{"compound": "(Ge)(O)(Si)Si dangling-bond center, with the DB on the central Si, near the SiO2/Si0.5Ge0.5(001) interface (Si0.5Ge0.5 coherently strained to Si)", "system": "0.7 Å into the Si0.5Ge0.5 from interface 2, total charge 0, reaction: Si• + HF → Si-F + H", "method": "RPBE", "remark": "one path at one site in one model; an end point may not be fully relaxed; not checked against measurements", "reaction energy from separated reactants to separated products [eV]": 0.68}
{"compound": "dangling bond on a germanium atom with two Ge and one O nearest neighbors, in the vicinity of the HfO2/Ge(001) interface", "system": "0.4 Å into the Ge from interface 2, the lower (001) face of Ge against HfO2, total charge 0, reaction: Ge-H + HF → Ge-F + H2", "method": "HISS", "remark": "one path at one site in one model; an end point may not be fully relaxed; may include a change elsewhere in the stack; not checked against measurements", "reaction energy from separated reactants to separated products [eV]": 0.11}